Simulation summary

Within r²SCAN+rVV10, HCOOH-adsorbed hydroxylated bixbyite Y2O3 (111) surface, 3.1 bridging OH groups/nm² (associative (non-dissociative) adsorption at 0.52 nm⁻²) (remark: at best metastable, as a reacted form is lower in r2SCAN+rVV10) is found to have a shortest bond from adsorbate O to surface Y of 2.31 Å, a shortest bond from adsorbate C to surface O of 1.40 Å, a shortest hydrogen bond (O-H···O, from the surface's H to the acceptor) of 2.21 Å, a largest change in C-O bond length on adsorption of 0.249 Å, a largest change in O-H bond length on adsorption of -0.008 Å and a largest change in C-H bond length on adsorption of 0.006 Å.